Simulation summary

formula; symmetry; system; theory; remark; isotropic HFCC of titanium-47 [MHz]; dipolar hyperfine constant T for ⁴⁷Ti (A∥ = a_iso + 2T) [MHz]
4H-silicon carbide; P6₃mc; Be-for-Si substitution next to a Ti-for-Si substitution, 4H polytype, charge -1, spin 1/2, on the hexagonal site of Si and the quasi-cubic site of Si, about C1 symmetry, nucleus: Ti with 4 C at 1.95 to 2.06 Å, part of the defect, 4.42 Å from the atom with the most spin; r²SCAN on HSE06 geometries; "transition-metal guests' couplings missed their lab check; in a test radical the isotropic part was over 25% off the all-electron value"; -0.60; -0.60
rutile titania; -; Ir-for-Ti substitution, charge +2, spin 3/2, about D2h symmetry, nucleus: Ti with 6 O at 1.86 to 2.06 Å, 3.06 Å from the atom with the most spin, mean of 2 alike; r²SCAN on HSE06 geometries; "hardly checked against measurements for such a metal; in a test radical the isotropic part was over 25% off the all-electron value"; -3.94; -0.69